First-principles data

Formula	Symmetry	Theory	Result	expt.
GaIrS2Sn	Cm	DFT-r2SCAN	rate of change of the band gap with pressure 17.6 meV/GPa; calculated band-gap deformation potential dE_g/d ln V -1.81 eV; calculated aV (lowest direct gap) -1.81 eV; modulus of hydrostatic compression 103 GPa	-
C5H8BF3N2	P2_1/m	r2SCAN+rVV10	rate of change of the band gap with pressure -186 meV/GPa; calculated band-gap deformation potential dE_g/d ln V 2.62 eV; calculated aV (lowest direct gap) 2.60 eV; modulus of hydrostatic compression 14.1 GPa	-
F10NbP	P-1	r2SCAN+rVV10	rate of change of the band gap with pressure 24.2 meV/GPa; calculated band-gap deformation potential dE_g/d ln V -0.34 eV; calculated aV (lowest direct gap) -0.37 eV; modulus of hydrostatic compression 14.2 GPa	-
Be3(AsO4)2·2H2O	C2/c	DFT-r2SCAN	rate of change of the band gap with pressure 59.9 meV/GPa; calculated band-gap deformation potential dE_g/d ln V -2.45 eV; calculated aV (lowest direct gap) -2.45 eV; modulus of hydrostatic compression 40.9 GPa	-
K2O7SrTa2	I4/mmm	DFT-r2SCAN	rate of change of the band gap with pressure 6.4 meV/GPa; calculated band-gap deformation potential dE_g/d ln V -0.66 eV; calculated aV (lowest direct gap) 0.63 eV; modulus of hydrostatic compression 103 GPa	-
MnSe2Zn	R3m	DFT-r2SCAN	rate of change of the band gap with pressure 48.7 meV/GPa; calculated band-gap deformation potential dE_g/d ln V -2.82 eV; calculated aV (lowest direct gap) -2.94 eV; d ln M/d ln V 0.17; modulus of hydrostatic compression 57.9 GPa	Zn0.5Mn0.5Se (alloy): bulk modulus = 55 GPa (ultrasonic)
SrBi2O4	R-3m	r2SCAN+rVV10	rate of change of the band gap with pressure -64.8 meV/GPa; calculated band-gap deformation potential dE_g/d ln V 2.89 eV; calculated aV (lowest direct gap) 3.70 eV; modulus of hydrostatic compression 44.6 GPa	-
MgO5PV	P-1	r2SCAN+U	rate of change of the band gap with pressure -0.8 meV/GPa; calculated band-gap deformation potential dE_g/d ln V 0.09 eV; calculated aV (lowest direct gap) -0.58 eV; d ln M/d ln V 0.15; modulus of hydrostatic compression 116 GPa	-
NaFe3(SO4)2(OH)6	C2	r2SCAN+U	rate of change of the band gap with pressure -20.4 meV/GPa; calculated band-gap deformation potential dE_g/d ln V 1.14 eV; calculated aV (lowest direct gap) 1.15 eV; d ln M/d ln V 0.03; modulus of hydrostatic compression 55.6 GPa	-
O7Rb6Si2	P2_1/c	DFT-r2SCAN	rate of change of the band gap with pressure 133 meV/GPa; calculated band-gap deformation potential dE_g/d ln V -5.57 eV; calculated aV (lowest direct gap) -5.57 eV; modulus of hydrostatic compression 41.7 GPa	-
CuAu2F12	C2/c	DFT-r2SCAN	rate of change of the band gap with pressure -27.7 meV/GPa; calculated band-gap deformation potential dE_g/d ln V 0.93 eV; calculated aV (lowest direct gap) 0.97 eV; d ln M/d ln V -0.18; modulus of hydrostatic compression 33.4 GPa	-
CsVHP3O10	C2/c	r2SCAN+U	rate of change of the band gap with pressure 0.2 meV/GPa; calculated band-gap deformation potential dE_g/d ln V -0.01 eV; calculated aV (lowest direct gap) 0.05 eV; d ln M/d ln V 0.05; modulus of hydrostatic compression 49.0 GPa	-
CaO4Sr	C2	DFT-r2SCAN	rate of change of the band gap with pressure 32.5 meV/GPa; calculated band-gap deformation potential dE_g/d ln V -2.72 eV; calculated aV (lowest direct gap) -4.07 eV; modulus of hydrostatic compression 83.8 GPa	-
LiBiI4	P2/m	r2SCAN+rVV10	rate of change of the band gap with pressure -75.5 meV/GPa; calculated band-gap deformation potential dE_g/d ln V 1.08 eV; calculated aV (lowest direct gap) -0.60 eV; modulus of hydrostatic compression 14.4 GPa	-
monoclinic F2Sn	-	DFT-r2SCAN	rate of change of the band gap with pressure -61.5 meV/GPa; calculated band-gap deformation potential dE_g/d ln V 1.03 eV; calculated aV (lowest direct gap) 1.03 eV; modulus of hydrostatic compression 16.8 GPa	bulk modulus = 17.19 GPa (monoclinic, single crystal, 293 K, adiabatic, Hill average of single-crystal constants, ultrasonic pulse)
β'-Mo9O26	-	r2SCAN+U	rate of change of the band gap with pressure -30.0 meV/GPa; calculated band-gap deformation potential dE_g/d ln V 2.60 eV; calculated aV (lowest direct gap) 2.22 eV; modulus of hydrostatic compression 86.5 GPa	-